{"formula": "bare amorphous InGaZnO4", "case": "etch step HF(g) → F (on 1 Zn) + H (on 1 O) (HF splitting its H-F bond, starting over Zn and O), 1.16 nm² cell", "xc": "r2SCAN+rVV10", "remark": "one patch of a glass that a learned potential made", "zero-point correction to the adsorption energy before reaction [eV]": 0.07, "zero-point correction to the reaction energy (from the separated reactants to the product) [eV]": 0.10}
{"formula": "α-cristobalite SiO2(101) with 4.9 single silanols per nm²", "case": "etch step (*O)3SiF + F2(g) → (*O)2SiF2 + *OF (F2 breaking the Si-O back bond), 1.63 nm² cell", "xc": "r2SCAN+rVV10", "zero-point correction to the adsorption energy before reaction [eV]": 0.02, "zero-point correction to the reaction energy (from the separated reactants to the product) [eV]": 0.03}
{"formula": "hydroxylated bixbyite In₂O₃(111) surface with a bridging OH density of 3.4 nm⁻²", "case": "reaction OH* + EtSH → SEt* + H2O (surface group's replacement), 1.78 nm² slab cell", "xc": "r2SCAN+rVV10", "zero-point correction to the adsorption energy before reaction [eV]": 0.03, "zero-point correction to the reaction energy (from the separated reactants to the separated products) [eV]": 0.00}
{"formula": "hydroxylated m-HfO₂(1̄11) with 2.3 terminal and 2.3 bridging OH groups per nm²", "case": "reaction O-H* + MoO2Cl2 → O-MoO2Cl* + HCl (first ligand exchange), 1.31 nm² slab cell", "xc": "r2SCAN+rVV10", "zero-point correction to the adsorption energy before reaction [eV]": 0.05, "zero-point correction to the reaction energy (from the separated reactants to the separated products) [eV]": -0.10}
{"formula": "otherwise H-covered 4H-SiC(0001) with bilayer steps", "case": "reaction SiH3Cl(g) → SiH3* + Cl* (dissociative adsorption; SiH3 goes to the C atom and Cl to the Si atom) at an atom of a step's edge and the lower terrace's nearest (bare C and bare Si), 2.62 nm² cell", "xc": "r2SCAN+rVV10", "zero-point correction to the adsorption energy before reaction [eV]": 0.01, "zero-point correction to the reaction energy (from the separated reactants to the product) [eV]": 0.11}
{"formula": "chlorine-terminated Si(001)-2×1 surface", "case": "reaction SiH4(g) + Cl* → SiH3* + HCl(g) (exchange with a surface group; the two bonds swap partners) at a surface Si atom, 2.36 nm² slab cell", "xc": "r2SCAN+rVV10", "zero-point correction to the adsorption energy before reaction [eV]": 0.03}
{"formula": "β-Si₃N₄(0001) with OH and NH coverages of 6.0 and 6.0 nm⁻²", "case": "etch step (*N)2(*NH)Si(OH) + HF(g) → (*N)2(*NH)SiF + H2O(g) (HF replacing OH, with a neighbouring group of the surface as the proton's relay), periodic slab with a lateral area of 1.50 nm²", "xc": "r2SCAN+rVV10", "remark": "the surface is metastable, as it has a lower form", "zero-point correction to the adsorption energy before reaction [eV]": 0.08, "zero-point correction to the reaction energy (from the separated reactants to the separated products) [eV]": -0.01}
{"formula": "bare Mo(110)", "case": "etch step HCl(g) → Cl (on 3 Mo) + H (on 3 Mo) (HCl breaking its H-Cl bond), 1.12 nm² cell", "xc": "r2SCAN+rVV10", "zero-point correction to the adsorption energy before reaction [eV]": 0.03, "zero-point correction to the reaction energy (from the separated reactants to the product) [eV]": 0.02}
{"formula": "adsorbate-free anatase TiO₂(001)", "case": "etch step CF4(g) → CF3 (on 1 O and 1 Ti) + F (on 1 Ti) (CF4 breaking its C-F bond), lateral cell area of 1.28 nm²", "xc": "r2SCAN+rVV10", "zero-point correction to the adsorption energy before reaction [eV]": 0.02, "zero-point correction to the reaction energy (from the separated reactants to the product) [eV]": 0.03}
{"formula": "AlN(0001), with three F for every four top Al atoms", "case": "etch step *AlF + HF(g) → *AlF-F + H (on 1 N) (HF splitting its H-F bond), before the step, one N at the site has bonded Al neighbors at 1.91, 1.91, 1.91 and 1.91 Å, simulation cell area 1.00 nm²", "xc": "r2SCAN+rVV10", "remark": "the polar slab has an unscreened field", "zero-point correction to the adsorption energy before reaction [eV]": 0.07, "zero-point correction to the reaction energy (from the separated reactants to the product) [eV]": 0.12}
{"formula": "bare W(110) surface", "case": "etch step O2(g) → 2 O (each on 3 W) (O2 breaking its O-O bond), lateral cell area of 1.13 nm²", "xc": "r2SCAN+rVV10", "zero-point correction to the adsorption energy before reaction [eV]": 0.05, "zero-point correction to the reaction energy (from the separated reactants to the product) [eV]": 0.06}
{"formula": "hydrogen-covered germanium (111) surface", "case": "reaction SiH3(g) + H* → SiH4(g) (abstraction by a radical) at a surface Ge atom, 1.25 nm² slab cell", "xc": "r2SCAN+rVV10", "remark": "other bonds change too", "zero-point correction to the adsorption energy before reaction [eV]": 0.09}
{"formula": "bare tetragonal SrTiO3(001), SrO-ended", "case": "etch step *Sr + *OH + HCl(g) → *Sr-Cl + H2O(g) (HCl turning OH into H2O, with its Cl going to Sr; once the site has reacted with 1 HCl), 1.21 nm² cell", "xc": "r2SCAN+rVV10", "zero-point correction to the adsorption energy before reaction [eV]": 0.01, "zero-point correction to the reaction energy (from the separated reactants to the separated products) [eV]": 0.05}
{"formula": "bare Ru(0001) surface", "case": "etch step O2(g) → 2 O (each on 3 Ru) (O2 breaking its O-O bond), lateral cell area of 1.01 nm²", "xc": "r2SCAN+rVV10", "zero-point correction to the adsorption energy before reaction [eV]": 0.03, "zero-point correction to the reaction energy (from the separated reactants to the product) [eV]": 0.05}
{"formula": "fluorinated β-Ga₂O₃(010) with 11.6 F/nm²", "case": "ligand transfer F* + HCl → Cl* + HF, which hands Cl to a top Ga atom (originally bonded to 3 F and 2 O), lateral cell area of 1.37 nm²", "xc": "r2SCAN+rVV10", "remark": "the surface is metastable, as it has a lower form", "zero-point correction to the adsorption energy before reaction [eV]": 0.07, "zero-point correction to the reaction energy (from the separated reactants to the separated products) [eV]": 0.05}
{"formula": "Si₀.₅Ge₀.₅(100) (2×1) reconstruction with one H on each atom of the dimers", "case": "etch step (*Ge)2(*SiH)GeH + HCl(g) → (*Ge)(*SiH)GeHCl + *GeH (HCl breaking the Ge-Ge back bond), lateral cell area of 1.22 nm²", "xc": "r2SCAN+rVV10", "remark": "one random arrangement of the alloy", "zero-point correction to the adsorption energy before reaction [eV]": 0.03, "zero-point correction to the reaction energy (from the separated reactants to the product) [eV]": 0.05}